- Li2BaTa2O7 [I4/mmm], +1.5% uniaxial strain along [110]: SCAN electron band mass 0.45 m0
- WMoS2Se2 [P3m1, trigonal], -3.6% (0001) biaxial strain: GLLB-SC electron band mass 0.64 m0
- AgAlPt2F12 [P-1, triclinic]: r²SCAN (remark: doubtful) electron band mass 4.23 m0
- ZrF4 [Ccce], at 6 GPa: GLLB-SC (remark: doubtful) electron band mass 5.21 m0
- AlB3N4 [Imm2, orthorhombic]: LDA (remark: doubtful) electron band mass 0.66 m0
- W3MoS7Te, nanosheet: PW91 electron band mass 0.38 m0
- Cu2AlInTe4 [I-4, tetragonal]: PBEsol+D3(BJ) electron band mass 0.05 m0
- Cd4CCl4 [I4/mmm, tetragonal]: r²SCAN electron band mass 0.16 m0
- Ru4GeSi3 [R3]: r²SCAN (remark: doubtful: the gap is so narrow that the bands may be inverted) electron band mass 1.18 m0
- GaAlAsSb [I212121, orthorhombic]: LDA electron band mass 0.12 m0
- AlCl3, nanosheet, biaxially strained in plane by +1%: GGA-PBE (remark: doubtful) electron band mass 0.65 m0
- PbMgBr2I2 [Pmm2, orthorhombic]: r²SCAN+D3(BJ) electron band mass 1.01 m0
- Cd5SSe2Te2 [R3m, rhombohedral]: r²SCAN+D3(BJ) electron band mass 0.10 m0
- ordered W0.75Mo0.25S2 [Imm2, orthorhombic], +1.5% (010) biaxial strain: PBE+D3(BJ) (remark: doubtful) electron band mass 0.57 m0
- AlBN2 [Pmm2, orthorhombic], at a pressure of 1.5 GPa: LDA electron band mass 0.47 m0
- ordered Cd0.75Zn0.25Te [P3m1, trigonal]: rev-vdW-DF2 electron band mass 0.04 m0
- AgAl5Se8 [F-43m, cubic], -4.5% (001) biaxial strain: GGA-PBE electron band mass 0.16 m0
- ordered GaAs0.5P0.5 [Cm, monoclinic]: revPBE+D3 electron band mass 0.16 m0
- Rb2KAsF6 [Fm-3m], on the lattice of Rb2KInF6: AM05 (remark: doubtful) electron band mass 1.29 m0
- Ta3NbN4O4 [Cm, monoclinic]: WC (remark: doubtful) electron band mass 1.25 m0
- PbTi2SnO6 [P4/mmm]: GGA-PBE (remark: doubtful) electron band mass 0.62 m0
- YSc2InN4 [Pmm2, orthorhombic], ε_biax = +2% in the (001) plane, all other strains zero: WC electron band mass 0.25 m0
- ordered Zr0.5Ti0.5O2 [P4/mmm, tetragonal]: r²SCAN electron band mass 1.94 m0
- CaSrTi2O6 [P4/mmm, tetragonal], cell parameters taken from CaSrHf2O6: GGA-PBEsol electron band mass 0.62 m0